Computed values

| Formula | Symmetry | Theory | Result |
|---|---|---|---|
| Au1 F5 Mg1 | P-1, #2 | r²SCAN with spin–orbit coupling | SOC-induced valence-band spin splitting 0.00 meV; valence-band spin-splitting constant 0.00 eV Å; spin splitting ΔCB 0.00 meV; conduction-band spin-splitting coefficient α 0.00 eV Å |
| C12H17AlK4O18 | P-1, #2 | r²SCAN+rVV10 | main component Vzz of the EFG tensor at Al -3.03 ×10²¹ V/m²; quadrupole asymmetry parameter for aluminum 0.37; absolute value of the nuclear quadrupole coupling constant of aluminum 10.7 MHz; highest Al NQR frequency 3.14 MHz |
| AgPdSe2 | R3m | r2SCAN | interband ε2 at 3 eV 5.3; interband ε2 at 5 eV 5.0 |
| Au1 C1 Mn2 | R-3m, #166 | r2SCAN | plasma frequency 2.27 eV; RMS Fermi velocity 2.72 ×10⁵ m/s; ρλ 27.8 ×10⁻¹⁶ Ω m²; smallest intraband plasma frequency 1.51 eV; largest intraband plasma frequency 2.57 eV; resistivity–mean free path product along the best axis 20.9 ×10⁻¹⁶ Ω m² |